DFT results

r²SCAN+rVV10 gives a wurtzite-phase ZnO(0001) film with top and bottom CoAl(110) electrodes shorted together (8 cation planes thick, CsCl-type CoAl strained to fit the film, single domain, at the interface that the polarization points away from) (remark: not checked against measurements; an interface reacted) an area-normalised count of contacts from film oxygen to electrode aluminum of 13.3 per nm², a length of the shortest contact between oxygen in the film and aluminum in the electrode of 1.81 Å, a mean separation of film O and electrode Al atoms in contact across the interface of 1.87 Å, an area-normalised count of contacts from film oxygen to electrode cobalt of 8.9 per nm², a length of the shortest contact between oxygen in the film and cobalt in the electrode of 1.93 Å and a mean separation of film O and electrode Co atoms in contact across the interface of 2.02 Å.